## La4Ir3Ge (Pmm2), under 1.5 GPa
GGA-PBEsol results
N(E) within ~0.2 eV of EF: 0.570 states/eV per atom

## Ni4CoAl5 (P4/mmm)
r²SCAN results
remark: doubtful
N(E) within ~0.2 eV of EF: 0.426 states/eV per atom